Compound  Symmetry  Case  Theory  Remark  Result
Si vacancy near the interface of a SiO2 layer on 4H-SiC(11-20)  -  2.3 Å past interface 1 into 4H-SiC, position bonded to 4 carbon atoms  TASK  one site in one model; the defect moves or rebonds away from this site; its rebonding leaves an atom further out short of a bond; a broken-symmetry spin state; the same calculation in HSE06 missed its lab check  transition level above valence band of 4H-SiC (+1/0) 1.69 eV
O at the Σ11 (113)[1-10] symmetric tilt grain boundary of fcc Au  -  most favorable interstitial site, 1 solute per 0.71 nm² of boundary  r2SCAN  this method missed its lab check  segregation energy from an interstitial site in bulk Au (negative if bound) -0.32 eV
amorphous In-Ga-Zn oxide (In:Ga:Zn = 4:1:1)  -  Ga atom (bonded to 5 O; 2.47 Å from the defect) at an O vacancy holding two H (charge 0; as two H on metals; the missing O was bonded to 3 In and 1 Zn; nearest metals In at 2.2 Å, Zn at 2.2 Å, In at 2.3 Å, In at 2.5 Å and Ga at 3.2 Å)  LAK on r²SCAN geometries  such values missed their lab check; a learned potential made the glass  quadrupole coupling C_Q of ⁷¹Ga 20.3 MHz
Si on Hf's site near the interface of monoclinic HfO2(001) on amorphous SiO2  -  in monoclinic HfO2, 1.3 Å from interface 1, at a 7-O coordinated site  HSE06  one site in one model; a metastable level; involves a charge at which the stack's own anions bond to each other; this method missed its lab check; includes rebonding  mass-weighted displacement ΔQ between the charge states (+2/+1) 11.5 amu^½ Å
gas-phase dissociation SiMe3(NiPr2)⁺ → SiMe3 + NiPr2⁺ (rearranged)  -  -  ωB97M-V//ωB97X-D3(BJ)  not checked against measurements  dissociation energy at 0 K 1.37 eV
fluorinated wurtzite ZnO(10-10), with 11.9 F per nm²  -  Ta atom (in Cl4Ta; bonded to 4 Cl, and to O and F of the surface) of reacted TaCl5 (split into Cl4Ta (on F, O and Zn) and Cl (on Zn)), coverage 0.75 per nm²  r²SCAN on r²SCAN+rVV10 geometries  the surface is metastable, as it has a lower form; other products may be lower; less sure, as electrons probably drifted into a level that the hole pulls down  Bader charge of Ta (with the core hole, counting its charge) 2.43 e; adsorbate's gain of Bader electrons with the core hole (which overstates the charge transfer) 0.59
a-GaZnO (Ga:Zn = 1:1)  -  O atom (neighbours Ga at 1.81 Å (which has 4 O), Zn at 1.85 Å (4 O), Zn at 1.91 Å (4 O)), quenched sample no. 8, free of defects  r2SCAN  not checked against measurements; a learned potential made the glass  initial-state O 1s binding-energy shift (relative to its element's mean in the defect-free film) -0.46 eV
regular Al-O bond near the interface of Al2O3 on Ge(001)  -  0.9 Å into the amorphous Al2O3 from interface 1, the upper (001) face of Ge against Al2O3, total charge 0, reaction: Al-O + H2O → Al-OH + H-O  HISS  one path at one site in one model; an end point may not be fully relaxed; the end is hardly a minimum; the climb out of an intermediate well exceeds this barrier; more than one step, with one saddle converged; not checked against measurements  reverse barrier 0.01 eV
α-alumina  -  C-for-O substitution neighboring a Zr-for-Al substitution (CO–ZrAl), charge +1, atom: C with 1 O at 1.71 Å, 3 Al at 1.97 to 2.03 Å and 1 Zr at 2.16 Å, part of the defect  r²SCAN ΔSCF  such values missed their lab check  initial-state part of the C 1s shift (relative to C on Al's site at charge +1) -7.66 eV
the aqueous cleavage of the Si-N bond of Si(OSiH3)3-NHSiH3 (a cluster model of silicon oxynitride) by HF with H3PO4  -  3 further explicit waters, etchant at 1 mol/L, its parts already together, associative path  LC-ωPBE-D3(BJ)/SMD//B3LYP-D4  this method missed its lab check  Gibbs energy of the reactant complex relative to the separated reactants (25 °C) 22.2 kJ/mol; Gibbs energy of the first transition state relative to the separated reactants (Si-F forms and 2 H transfers, 25 °C) 53.0 kJ/mol; Gibbs energy of the intermediate relative to the separated reactants (adduct, 25 °C) 3.6 kJ/mol; Gibbs energy of the second transition state relative to the separated reactants (Si-N breaks, 25 °C) 19.4 kJ/mol; Gibbs energy of the product complex relative to the separated reactants (25 °C) -28.1 kJ/mol
ferroelectric orthorhombic hafnium oxide  -  Sc-for-Hf substitution neighboring a Ti-for-Hf substitution (ScHf–TiHf), charge 0, spin 1/2, about C1 symmetry, nucleus: Hf with 7 O at 2.03 to 2.26 Å, 4.65 Å from the atom with the most spin  HSE06  hardly checked against measurements for such a metal; a lower, rearranged state exists; the electron may be partly the host's own; the isotropic part lacks core polarization  principal ¹⁷⁷Hf hyperfine value (smallest in size) 2.14 MHz; principal ¹⁷⁷Hf hyperfine value (middle in size) 2.19 MHz; principal ¹⁷⁷Hf hyperfine value (largest in size) 4.76 MHz
cubic Y2O3  Ia-3  Si on Y's site next to interstitial H, charge +1, spin 1/2, on the Y site with 6 O at a mean 2.28 Å, about C1 symmetry, nucleus: O with 1 Si at 1.67 Å and 3 Y at 2.36 to 2.54 Å, 1.67 Å from the atom with the most spin  HSE06  this charge is never the stable one  net p spin on the atom (in its PAW sphere) 0.047 electrons
a-InGaO (In:Ga = 1:1)  -  In atom (bonded to 5 O; 2.67 Å from the defect) at an O vacancy holding one H (charge -1; as H on metal; the missing O was bonded to 2 In and 2 Ga; nearest metals Ga at 2.3 Å, In at 2.3 Å, Ga at 2.5 Å, In at 2.7 Å and Ga at 2.8 Å)  HSE06 on r²SCAN geometries  such values missed their lab check, which had only other elements; a learned potential made the glass; it may ionize in a larger cell; metals trap two of the electrons, and in HSE06 such forms are almost never as stable as charge +1  quadrupole coupling C_Q of ¹¹⁵In 335 MHz
pristine Ru(0001)  -  one impact of a neutral 25 eV Ar atom, normal incidence, impact line 0.77 Å from a top Ru atom and 1.30 Å from another Ru atom 2.0 Å below the top, slab at 0 K, at peak force on the projectile  r2SCAN  not checked against measurements; one trajectory, not a mean  potential energy (relative to the slab at rest and the projectile far away) 15.62 eV
amorphous Si3N4 with 4.3 NH2 and 4.3 NH per nm²  -  reaction NH2* + H2O2 → OOH* + NH3 (surface group's replacement), 1.16 nm² cell  HSE06-D3(BJ)//r²SCAN+rVV10  one patch of a glass that a learned potential made  calculated gap of the thin slab with its surface states (before the step) 4.34 eV; highest occupied level of the slab (before the step, relative to vacuum) -5.17 eV; lowest unoccupied level of the slab (before the step, relative to vacuum) -0.83 eV
molybdenum disilicide  I4/mmm, #139  off-center B on the Mo site  PBEsol  not checked against measurements; only metastable, as the same atoms are lower as a pair  formation energy relative to that of B's most stable site (extreme Si-rich limit, where a native defect costs no energy) 0.55 eV
Ge transport along the coincidence interface of Ir(111) with SiO2(0001) (α-quartz, O-terminated)  -  surface cell ratio 13:4, misorientation 13.9°, ε1 = -0.4% and ε2 = -0.4% in SiO2  r2SCAN  this method missed its lab check; an idealized interface; metastable, as the host can rebuild around the defect  energy of the Ge interstitial or interstitialcy above the most stable state of Ge there 0.00 eV
wurtzite aluminum nitride  -  Ir-for-Al substitution (IrAl), charge state -1, 3 unpaired electrons, free-carrier scattering neglected, directionally averaged  r²SCAN + T-matrix and Boltzmann transport  this method missed its lab check on dopants that give free carriers; the defect's scattering is probably a little low; leaves out scattering by the defect's spin or reorientation  lattice thermal conductivity at 300 K (1e17 defects/cm³) 341 W/(m K); lattice thermal conductivity at 300 K (1e18 defects/cm³) 322 W/(m K); lattice thermal conductivity at 300 K (1e19 defects/cm³) 256 W/(m K); lattice thermal conductivity at 300 K (1e20 defects/cm³) 112 W/(m K); lattice thermal conductivity at 300 K (1e21 defects/cm³) 25.4 W/(m K)
α-cristobalite SiO2(101) with a single-silanol density of 4.9 nm⁻²  -  band of the Si-O stretch of OH bonded to Si (mixed with the bend of OH bonded to Si; motion of the slab's own bonds; 5 modes per cell) at the reacting site before the step O-H* + Hf(MeCp)2Me(OMe) → O-Hf(MeCp)Me(OMe)* + MeCpH, supercell cross-section 1.6 nm²  rev-vdW-DF2  such values missed their lab check in r2SCAN+rVV10  harmonic wavenumber (intensity-weighted mean) 894 cm-1
surface dissociation step N(CH3)3* + * → CH3N(CH2)CH3* + H* on Al/Ru-terminated RuAl(110)  -  -  harmonic transition-state theory on RPBE//rev-vdW-DF2  -  log10 of the forward rate constant in s⁻¹ (200 °C) 5.9; log10 of the forward rate constant in s⁻¹ (300 °C) 7.1; log10 of the forward rate constant in s⁻¹ (400 °C) 7.9; log10 of the backward rate constant in s⁻¹ (300 °C, per site at unit coverages) 5.6; log10 of the reaction probability per collision from the gas (300 °C) -9.4
bare Ge(111), with adatoms and rest atoms (2×2)  -  etch step CF3I(g) → CF3 (on 1 Ge) + I (on 1 Ge) (CF3I breaking its C-I bond), supercell cross-section 1.66 nm²  transition-state theory on r²SCAN+rVV10  not checked against measurements  log10 of the rate of crossing the barrier in s⁻¹ (from the gas at 1 Torr, per free site, 25 °C) -0.9; log10 of the rate of crossing the barrier in s⁻¹ (from the gas at 1 Torr, per free site, 250 °C) 0.1; log10 of the rate of crossing the barrier in s⁻¹ (from the gas at 1 Torr, per free site, 600 °C) 0.8; log10 of the rate constant of crossing the barrier in s⁻¹ (from the adsorbed state, 25 °C) 3.8; log10 of the rate constant of crossing the barrier in s⁻¹ (from the adsorbed state, 250 °C) 7.5; log10 of the rate constant of crossing the barrier in s⁻¹ (from the adsorbed state, 600 °C) 9.5
SiCl2I_ad → SiClI_ad + Cl_ad on the (010) facet of ScSi terminated by both Sc and Si (axis lengths c < a < b)  -  -  rev-vdW-DF2  this method missed its lab check  activation barrier from the adsorbed reactant 0.12 eV
La2Si2O7 with an amorphous structure  -  one He atom  r²SCAN on r²SCAN+rVV10 geometries  not checked against measurements; a learned potential made the glass  barrier to permeation (highest point of the easiest path through the glass, relative to the free gas, median over 5 cells) 0.96 eV; barrier to diffusion (highest point of the easiest path through the glass, relative to the lowest site, median over 5 cells) 0.92 eV
elementary step Si3H8* → SiH3SiH2SiH2* + H* on the Co/Si-terminated CoSi(100) surface precovered by 2.6 acac nm⁻²  -  1.56 nm² cell, acac: acetylacetonate  harmonic transition-state theory on r²SCAN+rVV10//rev-vdW-DF2  the same calculation in rev-vdW-DF2 missed its lab check on clean surfaces' barriers; the slab's lower magnetic state isn't used  log10 of the backward rate constant in s⁻¹ (300 °C, per site at unit coverages) 6.7; log10 of the reaction probability per collision from the gas (300 °C, if the layer doesn't block it) 0.0